crystal, space group, system, functional, remark, highest Γ-point phonon frequency [cm⁻¹]
Bi2O2Se, I4/mmm, +1.5% biaxial strain in the (110) plane, PBEsol, without LO-TO splitting, 440
CoPt3Al4, R3, at 6 GPa, EAM (force field), without LO-TO splitting, 340
GaAl2B2N5, Imm2, at 4 GPa, r2SCAN, without LO-TO splitting, 1013
MgGeAs2, I-42d, at 3 GPa, r2SCAN, without LO-TO splitting, 313
Mn2FePb, F-43m, -, PET-OMat-S (machine-learned potential), not the ground state; without LO-TO splitting, 222
palmierite-type Sr3V2O8, -, -3% biaxial strain in the (10-10) plane, PBEsol, without LO-TO splitting, 925
HfTeSe2S2, P-1, -, r2SCAN+D3(BJ), without LO-TO splitting, 301
Ca6SnO8, Fm-3m, -, PET-OMat-S+D3(BJ) (machine-learned potential), without LO-TO splitting, 518